First-principles data

| Compound | Symmetry | System | Theory | Remark | Result |
|---|---|---|---|---|---|
| TiIr2 | Cmmm | (010) surface, 17.7 Å film | r²SCAN | - | specific surface energy 3.14 J m-2 |
| BaTiO3 (barium titanate) | Pm | neutral point defect V(O) (next to 1 Ti), simulation box of 30 atoms | r²SCAN | doubtful: the cell, or its vacuum, may be too small for this result | largest displacement magnitude among host-lattice atoms 0.316 Å |
| MgHg4STe4 | Imm2 | (100) surface, 9.1 Å film | HSE06 | - | electron affinity 4.35 eV |
| Na2MnTeO6 | R3 | point defect Se(O) (3-fold site), site fraction 1/24 | PBEsol | - | theoretical largest spacing between adjacent energy levels near the Fermi level 0.745 eV; theoretical energy gap between occupied and unoccupied states 0.745 eV |
| Ga5Ge | Cmmm | (010) surface, 11.9 Å film | HSE06 | - | E_vac − EF 4.34 eV |
| BaMg2PtAu | I4mm | neutral point defect C(i), simulation box of 25 atoms | HISS | - | mean density of states in a window of roughly ±0.4 eV centred on EF 0.325 states/eV per atom |
| hexagonal YGaO3 | P63cm | Ti substituting for Ga, 1 in 6 | LDA | - | theoretical largest spacing between adjacent energy levels near the Fermi level 2.997 eV; theoretical energy gap between occupied and unoccupied states 0.000 eV |
| Hf5Zn | P4/mmm | (110) surface, 6.7-Å-thick slab | LDA | - | theoretical band gap 0.00 eV |